Q: What does r2SCAN give for RhPd2Pt8 (space group C2/m)?
A: The density of states at the Fermi level with spin-orbit coupling is 1.48 per eV per atom.